Relaxed structures from a DFT study of the reaction Ga(CH3)2* → GaCH3* + CH3* (decomposition of an adsorbed fragment; the group's CH3 moves to a surface Al atom that is three or more bonds from its site, and its Ga atom bonds to a surface N atom that is two bonds from its site) at two bonded surface atoms (Al-H and N-Ga(CH3)2) on otherwise clean AlN(10-10)

They can include metastable forms and reference structures, such as a clean host or a free molecule. Learned potentials proposed many of the starting structures, and made any amorphous part.

A slab (Al48C2GaH23N48), relaxed in r2SCAN+rVV10 with the first 48 atoms held:
122
Lattice="12.4152 0 0 0 9.9456 0 0 0 25" pbc="T T F"
H 0 4.48 6
H 3.104 4.48 6
H 6.208 4.48 6
H 9.311 4.48 6
H 0 9.453 6
H 3.104 9.453 6
H 6.208 9.453 6
H 9.311 9.453 6
H 0 2.213 6.542
H 3.104 2.213 6.542
H 6.208 2.213 6.542
H 9.311 2.213 6.542
H 0 7.186 6.542
H 3.104 7.186 6.542
H 6.208 7.186 6.542
H 9.311 7.186 6.542
Al 0 0 7.501
Al 3.104 0 7.501
Al 6.208 0 7.501
Al 9.311 0 7.501
N 0 1.898 7.501
N 3.104 1.898 7.501
N 6.208 1.898 7.501
N 9.311 1.898 7.501
Al 0 4.973 7.501
Al 3.104 4.973 7.501
Al 6.208 4.973 7.501
Al 9.311 4.973 7.501
N 0 6.871 7.501
N 3.104 6.871 7.501
N 6.208 6.871 7.501
N 9.311 6.871 7.501
Al 1.552 2.486 8.397
Al 4.656 2.486 8.397
Al 7.76 2.486 8.397
Al 10.863 2.486 8.397
N 1.552 4.385 8.397
N 4.656 4.385 8.397
N 7.76 4.385 8.397
N 10.863 4.385 8.397
Al 1.552 7.459 8.397
Al 4.656 7.459 8.397
Al 7.76 7.459 8.397
Al 10.863 7.459 8.397
N 1.552 9.357 8.397
N 4.656 9.357 8.397
N 7.76 9.357 8.397
N 10.863 9.357 8.397
N 1.56 1.88 10.183
N 4.656 1.874 10.173
N 7.754 1.88 10.181
N 10.864 1.875 10.178
Al 1.554 4.933 10.197
Al 4.656 4.941 10.189
Al 7.756 4.933 10.197
Al 10.862 4.937 10.195
N 1.553 6.845 10.179
N 4.655 6.85 10.179
N 7.758 6.844 10.179
N 10.863 6.848 10.178
Al 1.553 9.916 10.196
Al 4.656 9.913 10.195
Al 7.759 9.915 10.196
Al 10.864 9.91 10.196
Al 0.003 2.48 11.046
Al 9.31 2.48 11.045
Al 0 7.455 11.045
Al 3.102 7.461 11.043
Al 6.209 7.459 11.043
Al 9.31 7.454 11.046
Al 3.12 2.474 11.069
Al 6.193 2.475 11.064
N -0.001 4.365 11.083
N 3.116 4.364 11.09
N 6.194 4.365 11.093
N 9.31 4.365 11.084
N 0.001 9.339 11.086
N 3.103 9.342 11.087
N 6.209 9.339 11.085
N 9.311 9.338 11.085
N 0.001 1.849 12.881
N 9.314 1.848 12.879
N 3.119 1.864 12.893
N 6.198 1.862 12.878
Al 3.089 4.923 12.926
Al 6.217 4.922 12.933
N 0 6.822 12.88
N 3.107 6.822 12.88
N 6.205 6.82 12.882
N 9.308 6.821 12.882
Al 9.311 4.92 12.955
Al 12.413 4.922 12.952
Al 0 9.894 12.959
Al 3.1 9.911 12.959
Al 6.212 9.91 12.954
Al 9.313 9.894 12.957
Al 1.558 2.586 13.52
Al 7.756 2.578 13.516
Al 10.864 2.589 13.525
Al 1.552 7.563 13.524
Al 4.656 7.585 13.506
Al 7.758 7.565 13.528
Al 10.862 7.56 13.526
Al 4.665 2.479 13.74
N 1.554 4.338 13.704
N 7.755 4.33 13.708
N 10.862 4.338 13.724
N 1.553 9.311 13.724
N 4.657 9.326 13.714
N 7.759 9.313 13.722
N 10.864 9.309 13.725
N 4.649 4.356 13.762
H 4.74 2.373 15.438
Ga 4.632 4.228 15.753
H 7.179 4.5 16.21
H 2.169 3.727 16.444
H 2.486 5.444 16.429
C 6.257 4.875 16.646
H 6.273 5.969 16.558
C 2.922 4.474 16.687
H 6.219 4.643 17.712
H 3.104 4.46 17.764

A slab (Al48C2GaH23N48), relaxed in r2SCAN+rVV10 with the first 48 atoms held:
122
Lattice="12.4152 0 0 0 9.9456 0 0 0 25" pbc="T T F"
H 0 4.48 6
H 3.104 4.48 6
H 6.208 4.48 6
H 9.311 4.48 6
H 0 9.453 6
H 3.104 9.453 6
H 6.208 9.453 6
H 9.311 9.453 6
H 0 2.213 6.542
H 3.104 2.213 6.542
H 6.208 2.213 6.542
H 9.311 2.213 6.542
H 0 7.186 6.542
H 3.104 7.186 6.542
H 6.208 7.186 6.542
H 9.311 7.186 6.542
Al 0 0 7.501
Al 3.104 0 7.501
Al 6.208 0 7.501
Al 9.311 0 7.501
N 0 1.898 7.501
N 3.104 1.898 7.501
N 6.208 1.898 7.501
N 9.311 1.898 7.501
Al 0 4.973 7.501
Al 3.104 4.973 7.501
Al 6.208 4.973 7.501
Al 9.311 4.973 7.501
N 0 6.871 7.501
N 3.104 6.871 7.501
N 6.208 6.871 7.501
N 9.311 6.871 7.501
Al 1.552 2.486 8.397
Al 4.656 2.486 8.397
Al 7.76 2.486 8.397
Al 10.863 2.486 8.397
N 1.552 4.385 8.397
N 4.656 4.385 8.397
N 7.76 4.385 8.397
N 10.863 4.385 8.397
Al 1.552 7.459 8.397
Al 4.656 7.459 8.397
Al 7.76 7.459 8.397
Al 10.863 7.459 8.397
N 1.552 9.357 8.397
N 4.656 9.357 8.397
N 7.76 9.357 8.397
N 10.863 9.357 8.397
N 1.543 1.871 10.162
N 4.651 1.882 10.178
N 7.746 1.887 10.195
N 10.865 1.885 10.181
Al 1.539 4.939 10.172
Al 4.669 4.939 10.172
Al 7.762 4.931 10.209
Al 10.878 4.926 10.219
N 1.552 6.845 10.173
N 4.662 6.849 10.175
N 7.761 6.846 10.183
N 10.866 6.839 10.183
Al 1.543 9.917 10.19
Al 4.658 9.925 10.19
Al 7.758 9.919 10.2
Al 10.863 9.917 10.197
N 3.101 4.347 11.006
Al 3.104 7.484 11.012
Al 6.212 7.467 11.044
Al 3.081 2.448 11.07
Al 0.019 2.475 11.074
Al 6.18 2.478 11.082
Al 9.312 2.479 11.059
N 0.035 4.368 11.136
N 6.193 4.369 11.113
N 9.317 4.365 11.109
Al 0.001 7.444 11.052
Al 9.316 7.453 11.052
N 3.105 9.35 11.065
N 9.309 9.34 11.089
N 12.41 9.327 11.081
N 6.205 9.352 11.095
Al 3.096 4.948 12.737
N 3.103 6.829 12.831
N 3.068 1.863 12.853
N 6.161 1.888 12.942
N 9.3 1.86 12.9
N 12.412 1.868 12.858
N 0.021 6.786 12.902
N 6.206 6.831 12.884
N 9.318 6.819 12.893
Al 3.096 9.929 12.933
Al 12.409 9.917 12.944
Al 0.066 4.882 13.03
Al 6.203 4.938 12.964
Al 9.33 4.917 12.987
Al 6.198 9.92 12.974
Al 9.312 9.899 12.963
Al 7.745 2.598 13.545
Al 10.878 2.573 13.54
Al 1.56 7.58 13.492
Al 4.647 7.587 13.489
Al 7.763 7.572 13.526
Al 10.88 7.553 13.53
Al 4.567 2.527 13.69
N 4.578 4.397 13.704
N 7.748 4.353 13.747
N 1.551 9.313 13.679
N 4.639 9.326 13.719
N 7.753 9.321 13.726
N 10.867 9.303 13.716
N 1.723 4.309 13.826
N 10.896 4.329 13.761
Al 1.522 2.39 13.861
Ga 3.238 4.264 15.209
H 3.871 2.623 15.357
C 1.264 1.837 15.749
H 0.274 1.372 15.868
H 1.979 1.07 16.056
H 1.307 2.645 16.49
H 3.129 6.366 16.622
C 3.22 5.301 16.847
H 4.138 5.143 17.411
H 2.369 5.011 17.464

A slab (Al48C2GaH23N48), relaxed in r2SCAN+rVV10 with the first 48 atoms held:
122
Lattice="12.4152 0 0 0 9.9456 0 0 0 25" pbc="T T F"
H 0 4.48 6
H 3.104 4.48 6
H 6.208 4.48 6
H 9.311 4.48 6
H 0 9.453 6
H 3.104 9.453 6
H 6.208 9.453 6
H 9.311 9.453 6
H 0 2.213 6.542
H 3.104 2.213 6.542
H 6.208 2.213 6.542
H 9.311 2.213 6.542
H 0 7.186 6.542
H 3.104 7.186 6.542
H 6.208 7.186 6.542
H 9.311 7.186 6.542
Al 0 0 7.501
Al 3.104 0 7.501
Al 6.208 0 7.501
Al 9.311 0 7.501
N 0 1.898 7.501
N 3.104 1.898 7.501
N 6.208 1.898 7.501
N 9.311 1.898 7.501
Al 0 4.973 7.501
Al 3.104 4.973 7.501
Al 6.208 4.973 7.501
Al 9.311 4.973 7.501
N 0 6.871 7.501
N 3.104 6.871 7.501
N 6.208 6.871 7.501
N 9.311 6.871 7.501
Al 1.552 2.486 8.397
Al 4.656 2.486 8.397
Al 7.76 2.486 8.397
Al 10.863 2.486 8.397
N 1.552 4.385 8.397
N 4.656 4.385 8.397
N 7.76 4.385 8.397
N 10.863 4.385 8.397
Al 1.552 7.459 8.397
Al 4.656 7.459 8.397
Al 7.76 7.459 8.397
Al 10.863 7.459 8.397
N 1.552 9.357 8.397
N 4.656 9.357 8.397
N 7.76 9.357 8.397
N 10.863 9.357 8.397
N 1.543 1.871 10.162
N 4.649 1.882 10.179
N 7.746 1.887 10.196
N 10.864 1.884 10.18
Al 1.539 4.938 10.172
Al 4.67 4.939 10.172
Al 7.762 4.931 10.209
Al 10.878 4.926 10.219
N 1.553 6.845 10.173
N 4.662 6.849 10.175
N 7.761 6.845 10.183
N 10.867 6.838 10.183
Al 1.543 9.917 10.19
Al 4.658 9.926 10.191
Al 7.758 9.919 10.2
Al 10.863 9.917 10.196
N 3.102 4.346 11.006
Al 3.104 7.485 11.011
Al 6.213 7.466 11.044
Al 3.079 2.447 11.072
Al 0.018 2.475 11.073
Al 6.18 2.479 11.082
Al 9.312 2.479 11.059
N 0.035 4.368 11.135
N 6.193 4.369 11.113
N 9.317 4.364 11.109
Al 0.001 7.444 11.051
Al 9.317 7.453 11.052
N 9.31 9.341 11.089
N 12.411 9.326 11.08
N 3.105 9.351 11.065
N 6.206 9.352 11.095
Al 3.098 4.949 12.736
N 3.105 6.83 12.83
N 3.063 1.864 12.86
N 6.161 1.888 12.941
N 9.301 1.86 12.901
N 12.409 1.867 12.854
N 0.021 6.786 12.9
N 6.206 6.831 12.884
N 9.318 6.819 12.893
Al 3.096 9.929 12.935
Al 12.409 9.916 12.942
Al 0.066 4.883 13.029
Al 6.204 4.938 12.964
Al 9.331 4.917 12.987
Al 6.199 9.92 12.973
Al 9.313 9.899 12.964
Al 7.745 2.597 13.545
Al 10.878 2.573 13.544
Al 1.561 7.579 13.492
Al 4.648 7.589 13.488
Al 7.764 7.572 13.526
Al 10.88 7.552 13.53
Al 4.568 2.523 13.692
N 4.578 4.397 13.706
N 7.749 4.352 13.747
N 1.551 9.312 13.68
N 4.641 9.327 13.717
N 7.754 9.321 13.726
N 10.868 9.302 13.715
N 1.726 4.313 13.824
N 10.896 4.33 13.761
Al 1.512 2.395 13.862
Ga 3.241 4.259 15.206
H 3.892 2.612 15.351
C 1.089 1.937 15.745
H 0.649 0.937 15.797
H 0.339 2.653 16.113
H 1.898 1.943 16.482
H 3.074 6.311 16.685
C 3.191 5.241 16.876
H 4.109 5.088 17.442
H 2.343 4.906 17.473

A slab (Al48C2GaH23N48), relaxed in r2SCAN+rVV10 with the first 48 atoms held:
122
Lattice="12.4152 0 0 0 9.9456 0 0 0 25" pbc="T T F"
H 0 4.48 6
H 3.104 4.48 6
H 6.208 4.48 6
H 9.311 4.48 6
H 0 9.453 6
H 3.104 9.453 6
H 6.208 9.453 6
H 9.311 9.453 6
H 0 2.213 6.542
H 3.104 2.213 6.542
H 6.208 2.213 6.542
H 9.311 2.213 6.542
H 0 7.186 6.542
H 3.104 7.186 6.542
H 6.208 7.186 6.542
H 9.311 7.186 6.542
Al 0 0 7.501
Al 3.104 0 7.501
Al 6.208 0 7.501
Al 9.311 0 7.501
N 0 1.898 7.501
N 3.104 1.898 7.501
N 6.208 1.898 7.501
N 9.311 1.898 7.501
Al 0 4.973 7.501
Al 3.104 4.973 7.501
Al 6.208 4.973 7.501
Al 9.311 4.973 7.501
N 0 6.871 7.501
N 3.104 6.871 7.501
N 6.208 6.871 7.501
N 9.311 6.871 7.501
Al 1.552 2.486 8.397
Al 4.656 2.486 8.397
Al 7.76 2.486 8.397
Al 10.863 2.486 8.397
N 1.552 4.385 8.397
N 4.656 4.385 8.397
N 7.76 4.385 8.397
N 10.863 4.385 8.397
Al 1.552 7.459 8.397
Al 4.656 7.459 8.397
Al 7.76 7.459 8.397
Al 10.863 7.459 8.397
N 1.552 9.357 8.397
N 4.656 9.357 8.397
N 7.76 9.357 8.397
N 10.863 9.357 8.397
N 1.538 1.873 10.157
N 4.666 1.874 10.161
N 7.765 1.881 10.178
N 10.874 1.885 10.192
Al 7.745 4.941 10.222
Al 10.864 4.933 10.213
Al 1.541 4.953 10.177
Al 4.67 4.952 10.176
N 4.659 6.844 10.17
N 7.747 6.846 10.19
N 10.865 6.845 10.188
N 1.557 6.852 10.185
Al 1.548 9.908 10.185
Al 4.664 9.905 10.189
Al 7.76 9.905 10.194
Al 10.863 9.914 10.198
Al 3.095 2.467 10.995
Al 6.208 2.485 11.039
N 3.108 4.361 11.032
N 3.1 9.331 11.042
Al 0.02 2.478 11.074
Al 9.315 2.481 11.053
N 0.022 4.368 11.125
N 9.306 4.366 11.113
Al 6.183 7.441 11.1
Al 0.004 7.459 11.054
Al 3.132 7.464 11.064
Al 9.301 7.45 11.058
N 6.214 9.331 11.07
N 9.315 9.339 11.087
N 12.414 9.345 11.091
N 6.171 4.37 11.152
N 3.074 1.833 12.741
N 6.232 1.861 12.85
Al 3.113 4.975 12.78
N 0.032 1.877 12.926
N 9.322 1.858 12.891
N 0.016 6.823 12.905
N 3.143 6.844 12.885
N 6.161 6.823 12.92
N 9.305 6.823 12.904
Al 3.108 9.89 12.882
Al 6.212 9.889 12.922
Al 0.014 4.93 12.985
Al 9.299 4.926 12.994
Al 0.003 9.909 12.961
Al 9.309 9.892 12.959
Al 6.158 4.935 13.054
Al 4.62 2.385 13.497
Al 7.763 2.587 13.528
Al 10.874 2.591 13.541
Al 1.585 7.588 13.505
Al 7.727 7.552 13.542
Al 10.865 7.568 13.533
Al 1.627 2.476 13.665
N 1.641 4.349 13.749
N 1.565 9.336 13.702
N 7.757 9.309 13.712
N 10.868 9.319 13.725
N 4.649 9.428 13.672
N 7.732 4.334 13.773
N 10.877 4.344 13.754
N 4.493 4.191 13.856
Al 4.665 7.607 13.898
Ga 2.96 4.165 15.237
H 2.473 2.428 15.252
C 4.858 7.088 15.79
H 5.11 6.051 16.02
H 5.697 7.707 16.142
H 4.017 7.382 16.425
C 2.834 4.74 17.081
H 2.539 5.785 17.142
H 2.084 4.12 17.573
H 3.79 4.624 17.588
